When outward diffusion of O at the Ru(10-11) surface (the most weakly bound atom of an adsorbed layer of 4.5 O atoms/nm² (3 per cell), with the others left on the surface, from its most stable site up to 2.15 Å deep to that on the surface) is calculated with r²SCAN+rVV10 on rescaled rev-vdW-DF2 geometries (remark: not checked against measurements), the overall electronic energy barrier (w/o ZPVE) is 0.39 eV.
We ran optB88-vdW//rev-vdW-DF2 on the reaction RhH(PF3)4* → Rh(PF3)4* + H* on Rh(111) precovered with 7.6 H per nm² (1.57 nm² cell) (remark: the same calculation in rev-vdW-DF2 missed its lab check on clean surfaces' barriers) and found that its reaction barrier measured from the adsorbed reactant is 0.17 eV and its apparent activation energy relative to the gas-phase reactant is -1.38 eV.
We ran RPBE on r²SCAN geometries on the Pt_Ta defect in ditantalum nitride (No. 162) (chemical potentials bounded by the elemental phases or spontaneous vacancy formation, competing compounds not considered) (remark: not checked against measurements) and found that its solution energy of Pt under Ta-rich conditions, relative to bulk Pt is 2.25 eV and its solution energy of Pt under N-rich conditions, relative to bulk Pt is 1.07 eV.
When the W(CH3)6/HCOOH process for W, W(CH3)6(g) + 6 HCOOH(g) → W(s) + 12 CO(g) + 15 H2(g) is calculated with ωB97M-V with measured sublimation enthalpies (remark: this method missed its lab check), the ΔHr at 298 K is 7.73 eV.
When an O atom (bonded to 3 Ga; 2.52 Å from the defect) at an O vacancy holding one H (charge +1; as H on metal; the missing O was bonded to 2 In and 1 Ga; nearest metals Ga at 1.7 Å, In at 2.2 Å, In at 2.3 Å, Ga at 3.0 Å and Zn at 3.1 Å) in a-InGaZnO4 (low density, 4.75 g/cc) is calculated with LAK on r²SCAN geometries (remark: such values missed their lab check; a learned potential made the glass), the ¹⁷O quadrupole coupling constant (C_Q) is 5.53 MHz.
When the second intermediate in the aqueous cleavage of the Ge-Ge bond of Ge(GeH3)2(OH)-GeH3 (a cluster model of germanium) by HF with H3O⁺ (3 further explicit waters, etchant at 1 mol/L, its parts already together, associative path; at this point: with the bond broken and a new group on the center) is calculated with B3LYP-D4/C-PCM, the interatomic distance r(Ge-Ge) for the bond to the departing group is 4.387 Å, the new-bond length d(Ge–F) is 1.811 Å and the angle between the newly formed bond and the leaving-group bond is 114 °.
We ran LAK on r²SCAN geometries on an In atom (bonded to 6 O; to 7 O without the defect; 2.91 Å from the defect) at interstitial H (charge +1; as a hydroxyl; nearest metals Zn at 2.5 Å, In at 2.6 Å, In at 2.7 Å, In at 2.9 Å and In at 3.1 Å) in In-Zn-O in the amorphous phase (In:Zn at. ratio 5:1) (remark: such values missed their lab check, which had only other elements; a learned potential made the glass; the sign means little, as η is near 1) and found that its indium-115 quadrupolar coupling C_Q is -244 MHz.
When the reaction Co(acac)2* → Co(CH3C(O)CHC(CH2)O)(acac)* + H* on Si-terminated CoSi2(111) precovered with 4.0 CH3 per nm² (1.49 nm² cell, acac: acetylacetonate) is calculated with harmonic transition-state theory on r²SCAN+rVV10//rev-vdW-DF2 (remark: the same calculation in rev-vdW-DF2 missed its lab check on clean surfaces' barriers; the surface itself rearranges; may be too fast, as any rise to the separated fragments isn't counted; may be bound too weakly, as this method favours another spin), the decadic logarithm of the forward rate coefficient in s⁻¹ at 200 °C is 9.2, the decadic logarithm of the forward rate coefficient in s⁻¹ at 300 °C is 10.1, the decadic logarithm of the forward rate coefficient in s⁻¹ at 400 °C is 10.7 and the common logarithm of the reaction probability per surface collision from the gas phase at 300 °C, layer blocking not included is 0.0.
When one extra Ti atom in 7% F fluorosilicate glass (SiOF) (EF = Eg/2 above the VBM) is calculated with r²SCAN+rVV10 on r²SCAN geometries (remark: not checked against measurements; the glass is a bond-switching model), the stable charge state q is 1 e.
We ran HSE06 on r²SCAN geometries on an O atom (bonded to 3 In and 1 Zn; to 3 In without the defect; 2.37 Å from the defect) at an O vacancy holding one H (charge +1; as H on metal; the missing O was bonded to 2 In and 1 Zn; nearest metals Zn at 1.8 Å, In at 2.1 Å, In at 2.6 Å, In at 3.7 Å and Zn at 3.8 Å) in amorphous In-Zn oxide (In:Zn = 2:1) (remark: such values missed their lab check; a learned potential made the glass; includes a lasting rearrangement of the glass; the sign means little, as η is near 1) and found that its ¹⁷O quadrupole coupling constant (C_Q) is -4.29 MHz.
We ran r²SCAN + one-dimensional multiphonon theory with HSE06 coupling on P on C's site next to P on Si's site in 4H-SiC (P63mc) (on the hexagonal site of C and the quasi-cubic site of Si, net spin 1 μB at charge +1 and 0 μB at charge 0) (remark: one charge is never the lowest (negative U); from an extrapolated curve; depends on where the coupling is taken; such values missed their lab check badly, and real capture can be far faster) and found that its direct non-radiative multiphonon capture cross-section for holes at 300 K, defect initially in charge state 0 is 6.1e-21 cm².
When an O atom (neighbours Zn at 2.01 Å (which has 4 O), Zn at 2.04 Å (5 O), In at 2.16 Å (6 O), In at 2.17 Å (5 O)) in In-Zn-O in the amorphous phase (In:Zn at. ratio 1:2) (pristine structure from quench run 6) is calculated with HSE06 ΔSCF on r²SCAN geometries (remark: not checked against measurements; a learned potential made the glass), the O 1s core-level binding energy shift relative to the O average in the defect-free film is -0.22 eV.
When the ZrSSe-on-SnSe2 bilayer, with the ZrSSe layer ordered Se-Zr-S upward, going from AbC AbC to AbC BcA stacking by sliding (atomic planes listed from the bottom, A/B/C for anions, layers strained to share one in-plane unit cell) is calculated with optB86b-vdW (remark: not checked against measurements; sensitive to the choice of valence shells), the binding energy between the layers in AbC AbC stacking is 22.01 meV Å⁻², the sliding barrier relative to AbC AbC stacking is 27.05 meV per unit cell, the sliding energy barrier per unit area, starting from AbC AbC stacking is 2.202 meV Å⁻², the sliding activation energy out of AbC BcA stacking is 7.06 meV per unit cell and the peak interlayer shear stress out of AbC AbC stacking is 424 MPa.
When the reaction Ti(CH3)* + H* → Ti* + CH4* on Si/Ti-terminated C54-TiSi2(131) (axes a < b < c) is calculated with rev-vdW-DF2 (remark: this method missed its lab check; the saddle is only one stage's, and another may be higher; DFT didn't follow the whole path), the activation barrier from reactants adsorbed at infinite separation is 0.88 eV.
When a Cl atom (bonded to Sn; one of 2 alike) of intact adsorbed SnCl4 on bare (0001) surface of α-Al2O3 (at a coverage of 0.73/nm²) is calculated with r²SCAN ΔSCF on r²SCAN+rVV10 geometries (remark: its lab check passed, but had no case like this; partly dissociated, with a bond stretched by over 18%; at best metastable, as a reacted form is lower), the Cl 2p3/2 binding energy (referenced to the vacuum level of the adsorbate-free surface, calibrated to one measured line) is 203.08 eV.
When Mo(C6H6)(CO)3 on CO-precovered Mo(110) (9.1 CO/nm²) (slab area 1.75 × 10⁻¹⁴ cm² per cell) is calculated with RPBE//rev-vdW-DF2 (remark: the same calculation in rev-vdW-DF2 missed its lab check on clean surfaces; it may split as it lands), the ΔΔE_ads vs. clean surface (positive = weaker binding) is 1.59 eV.